Simulation summary

* CaAlSiH [P3m1]: r2SCAN meta-GGA formation enthalpy -0.47 eV per atom
* La<sub>5</sub>Sn<sub>3</sub> [P6<sub>3</sub>/mcm]: r2SCAN meta-GGA magnetization M 0.36 μB/atom